First-principles data

Compound; Symmetry; System; Theory; Remark; κ_lat at 300 K with the defects modeled as pure mass disorder [W m⁻¹ K⁻¹]; κL (300 K, defect IFC perturbation only) [W m⁻¹ K⁻¹]
4H-SiC; #186; Cl atom occupying a C lattice site, 4H polytype, hexagonal (h) C site, neutral, 1 unpaired electron, 1e20 defects/cm³, averaged over directions; r²SCAN + T-matrix and Boltzmann transport; "this method missed its lab check; leaves out scattering by the defect's spin or reorientation"; 322; 244